With r2SCAN, we obtain for beta-WLa2O6 [P2_12_12_1] a √⟨u_a²⟩ of La at 298 K of 0.080 Å, a u_rms(La) along b at 298 K of 0.097 Å, a u_rms of La along c at 298 K of 0.080 Å, a √⟨u_a²⟩ of W at 298 K of 0.067 Å, a u_rms(W) along b at 298 K of 0.067 Å and a u_rms of W along c at 298 K of 0.063 Å.
Calculations on holes in Sr7H12Cl2 [P-6] with r2SCAN + SOC yield a S (600 K, doping 1e+18 cm⁻³) of 788 uV/K, a S (600 K, doping 1e+19 cm⁻³) of 590 uV/K, a S (600 K, doping 1e+20 cm⁻³) of 392 uV/K and a S (600 K, doping 1e+21 cm⁻³) of 194 uV/K.
Calculations on AgHf2TeO8 [Cmmm] (at 300 K) with r2SCAN yield a lattice thermal conductivity along the a axis of 14 W/(m·K), a κ_lat (b axis) of 13 W/(m·K) and a lattice thermal conductivity along the c axis of 12 W/(m·K).
Calculations on GdLaO3 [Pnma] with r2SCAN and HSE06 yield a position of the strongest infrared absorption band of 291 cm-1, an intensity of the strongest IR band of 882 km/mol, a total infrared intensity of 4825 km/mol and a highest longitudinal-optic (LO) polar mode frequency of 607 cm-1.
With r2SCAN, we obtain for Mg2Se3O8 [C2/c] a √⟨u_a²⟩ of Mg at 298 K of 0.099 Å, a u_rms(Mg) along b at 298 K of 0.091 Å, a u_rms of Mg along c at 298 K of 0.086 Å, a √⟨u_a²⟩ of Se at 298 K of 0.101 Å, a u_rms(Se) along b at 298 K of 0.095 Å and a u_rms of Se along c at 298 K of 0.100 Å.
Calculations on IrMgSr3O6 [R-3c] with r2SCAN yield a √⟨u²⟩ per Cartesian component for Sr at 298 K of 0.075 Å, a √⟨u²⟩ per Cartesian component for Mg at 298 K of 0.079 Å, a √⟨u²⟩ per Cartesian component for Ir at 298 K of 0.055 Å and a √⟨u²⟩ per Cartesian component for O at 298 K of 0.084 Å.
Calculations on SnIn2Te [I-42d] with r2SCAN+rVV10 yield a percent change in lattice parameter a per 1% change in volume of 0.35 and a % change in c per 1% change in cell volume of 0.31.
With r2SCAN, we obtain for h-RuZrP a Zr-projected mean phonon frequency of 169 cm-1, a Ru-projected mean phonon frequency of 161 cm-1 and a P-projected mean phonon frequency of 312 cm-1.